DFT results

monoclinic KCe<sub>2</sub>Cl<sub>6</sub> (potassium cerium chloride) [C2/c, #15] was studied in r2SCAN+U, where its V<sub>zz</sub> at the K nucleus equals -1.70 ×10²¹ V/m², its asymmetry parameter of the electric field gradient at K equals 0.51, its modulus of the potassium nuclear quadrupole coupling e²Qq/h equals 2.47 MHz and its highest pure quadrupole resonance frequency of potassium equals 1.29 MHz.
orthorhombic Sc-Rh-Ir compound Sc<sub>2</sub>Rh<sub>5</sub>Ir [Pbam, #55] was studied in DFT (r2SCAN), where its hyperbolic window width equals 0.00 eV and its mean ε2 over 800–2500 nm (interband only, no Drude term) equals 63.
tetragonal YPd<sub>7</sub>P<sub>2</sub> (yttrium palladium phosphide) [I4/mmm, #139] was studied in DFT (r2SCAN), where its volume-normalised absorption cross-section of a small spherical particle in water over 400–700 nm equals 15 μm²/μm³ and its volume-normalised absorption cross-section of a small spherical particle in water over 700–1350 nm equals 5.8 μm²/μm³.
skutterudite FeSb<sub>3</sub> was studied in DFT (r2SCAN), where its average Bader charge of Fe equals 0.08 e and its average Bader charge of Sb equals -0.03 e.
orthorhombic Sr-Pd-Zn compound Sr<sub>3</sub>Pd<sub>3</sub>Zn<sub>8</sub> [Immm, #71] was studied in DFT (r2SCAN), where its real part of the dielectric function at 633 nm equals -9.9 and its absorptive part ε<sub>2</sub> of the complex permittivity for 633 nm light equals 14.
orthorhombic La-Sn compound LaSn [Cmmm, #65] was studied in DFT (r2SCAN), where its enthalpy of formation equals -0.83 eV/atom.
Within r2SCAN+rVV10 shifted to the HSE06 gap, triclinic C<sub>17</sub>H<sub>20</sub>F<sub>2</sub>N<sub>4</sub>O<sub>3</sub>S [P1, #1] is found to have a static refractive index n(0) of 1.69, an electronic dielectric constant of 2.87, a refractive index at a wavelength of 589 nm of 1.72, a birefringence Δn at long wavelengths of 0.174, a birefringence at a wavelength of 589 nm of 0.192 and an Abbe value of 37.
Within DFT (r2SCAN), monoclinic ordered Rb<sub>0.5</sub>K<sub>0.5</sub>F<sub>3</sub> [C2/m, #12] is found to have a modulus of the potassium nuclear quadrupole coupling e²Qq/h of 4.64 MHz and a highest pure quadrupole resonance frequency of potassium of 2.34 MHz.